DFT results

crystal	system	method	remark	result
Sn-substituted Hf₀.₅Zr₀.₅O₂ with the tetragonal P42/nmc structure and an Sn cation fraction of 6.25%	clamped to the polar phase's (111) plane at 0% biaxial strain, in its own lowest orientation, one quasi-random Hf15Zr15Sn2O64 cell	r2SCAN+rVV10	not checked against measurements	smallest of the three pseudocubic lattice parameters 5.063 angstrom; pseudocubic lattice parameter bpc, with apc ≤ bpc ≤ cpc 5.067 angstrom; longest edge of the pseudocubic cell 5.218 angstrom
hcp Ru(0001) / 3 atomic planes of Ta-terminated WC-type TaN(0001) / hcp Ru(0001) junction	listed from the bottom up, matched at 16:13:16 surface cells, strained by up to 1.4%, each crystal's close-packed rows turned from the last one's by 14° then 14°	DFT (r2SCAN)	an idealized interface; a layer is distorted or partly rebuilt; a lower structure may exist	interlayer gap between the TaN and the upper Ru 2.27 angstrom; minimum N-Ru distance at the interface between the TaN and the upper Ru 3.65 angstrom; minimum Ta-Ru distance at the interface between the TaN and the upper Ru 2.47 angstrom